[r2SCAN] MgPd2Sb (space group Fm-3m): dissimilarity of the filled palladium d states to those of copper = 0.30 eV